KNaMgTe2 [I-4m2] | HSE06 | computed lowest direct bandgap 2.68 eV | computed band-gap energy (incl. SOC) 2.40 eV | computed Eg^dir (with SOC) 2.49 eV
TiNi14Sb [P4/mmm] | r2SCAN | size of the spin moment per titanium atom with spin-orbit interaction included 0.20 Bohr magnetons | net spin magnetic moment including spin–orbit interaction 6.44 μB per formula unit
Rb2HgPuO6 [C2/m] | r2SCAN | mercury site moment 0.05 Bohr magnetons | plutonium site moment 1.08 Bohr magnetons
LaPd2Ga2 [P4/nmm] | r2SCAN | Ga 4s orbital occupancy per atom 1.2 | band center ε_4s − EF of occupied Ga states -6.55 eV | Ga 4p orbital occupancy per atom 2.1 | band center ε_4p − EF of occupied Ga states -2.65 eV
PdPtAgSn [F-43m] | r2SCAN (remark: metallic, and in good metals electrons carry most of the heat) | Pugh's ratio B/G 7.60 | longitudinal sound velocity 3.78 km/s | sound velocity vT (shear mode) 1.27 km/s | average speed of sound 1.44 km/s | Debye temperature (ΘD) 167 K | minimum lattice thermal conductivity 0.54 W/m·K
YCoB4 [Pbam] | r2SCAN | formation enthalpy -0.6 eV/atom
U2H2BrCl3 [P3m1] | r2SCAN+rVV10 shifted to the HSE06 gap | index of refraction at 589 nm for light polarized perpendicular to the c-axis 2.36 | RI at 589 nm (along c) 2.05
Pd8Cu2Ge [C2/m] | r2SCAN | abs. cross section per particle volume (small sphere in water, 400–700 nm) 18 μm²/μm³ | abs. cross section per particle volume (small sphere in water, 700–1350 nm) 3.8 μm²/μm³
BaSn4 [I4/mmm] | r2SCAN | density of electronic states at εF 0.43 per eV per atom
KNiPO4·H2O [Pmn21] | r2SCAN+U | Weiss temperature θW -14 K
SrPd2S3 [P41212] | r2SCAN shifted to the HSE06 gap | refractive index extrapolated to infinite wavelength 2.75 | clamped-ion dielectric permittivity ε(∞) 7.55 | index of refraction n for 589 nm light 3.23 | long-wavelength refractive-index anisotropy 0.410 | birefringence at a wavelength of 589 nm 0.841 | optical absorption edge at 1 μm⁻¹ (direct transitions only) 2.27 eV
Tl2BiSbSe4 [Imma] | r2SCAN+rVV10 | DOS at the Fermi level (SOC included) 0.019 per eV per atom